crystal  space group  functional  result
La3Cd2Sn2 intermetallic  Immm  HSE06 hybrid DFT  density of states N(E) averaged over approximately EF ± 0.4 eV 0.677 states/eV per atom; frequency of the highest optical mode at Γ in the computed cell 181.7 1/cm
Sn2Sb3As3  Fmm2  WC  density of states N(E) averaged over approximately EF ± 0.4 eV 0.425 states/eV per atom